Simulation summary

[r²SCAN ΔSCF on r²SCAN+rVV10 geometries] uncovered (0001) face of ruthenium, C atom (bonded to H, 2 C and Ru, and to Ru of the surface; one of 2 alike) of intact adsorbed (benzene)(1,3-cyclohexadiene)ruthenium, coverage = 0.99/nm2 (remark: not checked against measurements; partly dissociated, with a bond stretched by over 18%; at best metastable, as a reacted form is lower): core-level C 1s binding-energy shift (relative to C bonded to H, 2 C and Ru in gaseous Ru(C6H6)(chd), 1.41, 1.42 and 2.21 Å from its heavy neighbours, after adding the adsorbate-free surface's work function) = -1.05 eV, initial-state part of the C 1s shift (relative to C bonded to H, 2 C and Ru in gaseous Ru(C6H6)(chd), 1.41, 1.42 and 2.21 Å from its heavy neighbours, after adding the adsorbate-free surface's work function) = 1.45 eV, final-state (screening) part of the C 1s shift (relative to C bonded to H, 2 C and Ru in gaseous Ru(C6H6)(chd), 1.41, 1.42 and 2.21 Å from its heavy neighbours, after adding the adsorbate-free surface's work function) = -2.50 eV
[HSE06 ΔSCF on r²SCAN geometries] m-hafnium oxide, C-H pair (C_O–Hᵢ), charge +1, on the O site with 3 Hf at 2.04 to 2.14 Å, atom: C with 1 H at 1.09 Å, 1 O at 1.53 Å and 3 Hf at 2.18 to 2.84 Å, part of the defect (remark: such values missed their lab check): C 1s core-level binding energy shift relative to interstitial C in charge state +4 = -8.63 eV
[r²SCAN ΔSCF on r²SCAN+rVV10 geometries] uncovered (110) face of tungsten, C atom (bonded to H and 2 C) of intact adsorbed RuCp2, coverage = 0.88/nm2 (remark: not checked against measurements; partly dissociated, with a bond stretched by over 18%): C 1s core-level shift relative to C bonded to H, 2 C and Ru in gas-phase RuCp2 (adsorbate-free surface's work function added) = -0.94 eV, initial-state part of the C 1s shift (relative to C bonded to H, 2 C and Ru in gaseous RuCp2, after adding the adsorbate-free surface's work function) = 2.08 eV, final-state (screening) part of the C 1s shift (relative to C bonded to H, 2 C and Ru in gaseous RuCp2, after adding the adsorbate-free surface's work function) = -3.02 eV
[HSE06 ΔSCF on r²SCAN geometries] β-gallium oxide (C2/m), C-F pair (CO–FO), charge +1, on the O site with 3 Ga at 1.84 to 1.94 Å, atom: C with 1 O at 1.62 Å and 3 Ga at 1.93 to 1.95 Å, part of the defect (remark: such values missed their lab check): C 1s core-level binding energy shift relative to interstitial C in charge state +4 = -8.24 eV
[PBEsol ΔSCF on r²SCAN+rVV10 geometries] uncovered (111) face of copper, C atom (in CO; bonded to O, and to 3 Cu of the surface) of reacted tricarbonyl(1,3-cyclohexadiene)ruthenium (split into C8H8O2Ru (on Cu) and CO (on Cu)), coverage = 1.14/nm2 (remark: not checked against measurements; other products may be lower): core-level C 1s binding-energy shift (relative to C bonded to O and Ru in gaseous Ru(chd)(CO)3, after adding the adsorbate-free surface's work function) = -2.33 eV
[r²SCAN ΔSCF on r²SCAN+rVV10 geometries] silanol-terminated SiO₂ (α-cristobalite, (101) face) with 4.9 single ≡Si–OH sites per nm², C atom (in C4H11N2, which has no bond to the surface; bonded to 3 H and N; one of 2 alike) of reacted N,N'-dimethylacetamidine (turned into C4H11N2 (with H from the slab, with no bond to the surface)), coverage = 0.61/nm2 (remark: not checked against measurements; other products may be lower): core-level C 1s binding-energy shift (relative to C bonded to 3 H and N in gaseous HMe-amd, 1.45 Å from its heavy neighbour) = 0.61 eV, initial-state part of the C 1s shift (relative to C bonded to 3 H and N in gaseous HMe-amd, 1.45 Å from its heavy neighbour) = 1.41 eV, final-state (screening) part of the C 1s shift (relative to C bonded to 3 H and N in gaseous HMe-amd, 1.45 Å from its heavy neighbour) = -0.80 eV
[HSE06 ΔSCF on r²SCAN+rVV10 geometries] amorphous Si3N4 with 4.3 NH2 and 4.3 NH per nm², C atom (in C3H9Si; bonded to 3 H and Si; one of 3 alike) of reacted SiHMe3 (split into C3H9Si (on N) and H (on Si)), coverage 0.86 per nm² (remark: not checked against measurements; one small patch, and a learned potential made the glass; the surface is metastable, as it has a lower form; other products may be lower): core-level C 1s binding-energy shift (relative to C bonded to 3 H and Si in gaseous SiHMe3) = -1.30 eV
[HSE06 ΔSCF on r²SCAN+rVV10 geometries] hydroxylated α-Al₂O₃(0001) surface with 15.3 bridging OH groups per nm², C atom (in C2H5Zn; bonded to 3 H and C) of the adsorbed product of the step O-H* + ZnEt2 → O-ZnEt* + C2H6, coverage = 0.73/nm2 (remark: not checked against measurements; the product may have lower forms): core-level C 1s binding-energy shift (relative to C bonded to 3 H and C in gaseous ZnEt2) = -1.38 eV
[PBEsol ΔSCF on r²SCAN+rVV10 geometries] structurally distorted (100)-oriented cubic TaN with a bare surface, C atom (in CHO2; bonded to H and 2 O) of reacted HCOOH (split into CHO2 (on Ta) and H (on N)), coverage = 0.65/nm2 (remark: not checked against measurements; the thin slab distorts; the surface is metastable, as it has a lower form; the slab is probably too thin, so it may be 0.4 eV off; other products may be lower): C 1s XPS chemical shift with respect to C bound to H and 2 O in gas-phase HCOOH, aligned to the vacuum level by adding the adsorbate-free surface's work function = -4.66 eV
[PBEsol ΔSCF on r²SCAN+rVV10 geometries] bare Si(100), with buckled dimers (p(2×2)), C atom (bonded to 3 H and B; one of 3 alike) of intact adsorbed BMe3, coverage 0.85 per nm² (remark: not checked against measurements; at best metastable, as a reacted form is lower): core-level C 1s binding-energy shift (relative to C bonded to 3 H and B in gaseous BMe3) = -2.26 eV
[PBEsol ΔSCF on r²SCAN+rVV10 geometries] TiN(100) (clean surface), C atom (in C2H6N; bonded to 3 H and N; one of 2 alike) of the adsorbed product of the step HfCp(NMe2)3 → Hf(C5H5)(NMe2)2* + NMe2*, coverage = 0.86/nm2 (remark: not checked against measurements; the program warned about the relaxation's electronic state; the product may have lower forms; the hole is probably overscreened in this small cell): C 1s core-level shift relative to C bonded to 3 H and N in gas-phase HfCp(NMe2)3, with the work function of the adsorbate-free surface added = -1.78 eV
[r²SCAN ΔSCF on r²SCAN+rVV10 geometries] uncovered (110) face of molybdenum, C atom (bonded to 2 H, C and S) of intact adsorbed EtSH, coverage = 0.89/nm2 (remark: not checked against measurements; at best metastable, as a reacted form is lower): core-level C 1s binding-energy shift (relative to C bonded to 2 H, C and S in gaseous EtSH, after adding the adsorbate-free surface's work function) = -1.73 eV, initial-state part of the C 1s shift (relative to C bonded to 2 H, C and S in gaseous EtSH, after adding the adsorbate-free surface's work function) = 1.19 eV, final-state (screening) part of the C 1s shift (relative to C bonded to 2 H, C and S in gaseous EtSH, after adding the adsorbate-free surface's work function) = -2.92 eV
[HSE06 ΔSCF] SiO₂/4H-SiC(11-20) stack, C atom (bonded to 4 Si at 1.85 to 2.12 Å; 3.0 Å from the defect's centre; 5.2 Å into the 4H-SiC from the interface) at a C vacancy (charge -2; 3.8 Å into the 4H-SiC from the interface) in a stack (remark: atoms' shifts narrowly missed their lab check; one small model of the interface): C 1s chemical shift relative to the same atom in the absence of the defect = -1.41 eV
[RPBE ΔSCF on r²SCAN+rVV10 geometries] RuAl(110) (clean surface), C atom (bonded to 3 H and N; one of 6 alike) of intact adsorbed Sn(NMe2)4, coverage = 1.00/nm2 (remark: not checked against measurements; partly dissociated, with a bond stretched by over 18%; at best metastable, as a reacted form is lower): C 1s core-electron binding energy shift (ΔCEBE) relative to C attached to 3 H and one N in gaseous TDMASn, corrected by adding the work function of the surface without adsorbates = -1.23 eV
[r²SCAN ΔSCF on r²SCAN+rVV10 geometries] pristine CoSi₂(111) terminated by a complete Si–Co–Si triple layer, C atom (bonded to 3 H and C) of intact adsorbed acetic acid, coverage = 0.91/nm2 (remark: not checked against measurements; at best metastable, as a reacted form is lower; the hole is probably overscreened in this small cell; a charge-transfer final state, so the main line may lie higher): C 1s binding energy shift with respect to C bound to 3 H and another C in gaseous AcOH (adsorbate-free surface's work function added) = -0.10 eV, core-hole relaxation part of the work-function-corrected ΔE_B(C 1s) w.r.t. C attached to 3 H and C in gas-phase AcOH (adsorbate-free surface's φ added) = -1.89 eV
[RPBE ΔSCF on r²SCAN+rVV10 geometries] bare NiSi(010), in the setting Pnma, whose b is the shortest axis, C atom (bonded to H and 2 C, and to Ni of the surface; one of 2 alike) of intact adsorbed pyridine, coverage 0.89 per nm² (remark: not checked against measurements; the thin slab distorts; the surface is metastable, as it has a lower form): core-level C 1s binding-energy shift (relative to C bonded to H and 2 C in gaseous pyridine, 1.39 and 1.39 Å from its heavy neighbours, after adding the adsorbate-free surface's work function) = -1.85 eV